Simulation summary

* Ir_3/α-cristobalite SiO2(101), Cl coverage 4.9 per nm²: r²SCAN+rVV10 (remark: this method missed its lab check; reactions weren't searched for, so a lower one may exist) energy of the configuration with broken surface bonds relative to the lowest-energy intact one -3.43 eV